Computed values

DFT-r2SCAN run on hexagonal ordered Mg0.5Zn0.5O (P6_3mc), V_O^0 (next to 3 Mg and 1 Zn), vs. pure elements, 32 atoms/cell finished: defect formation energy = 5.8 eV
DFT-HSE06 run on monoclinic ordered In0.125Ga0.875P0.875As0.125 (Cm), As_P^0 (site 3 of 4), supercell size: 32 atoms finished: average outward relaxation of the first-neighbor shell around the defect = 0.062 Å, largest displacement magnitude among host-lattice atoms = 0.065 Å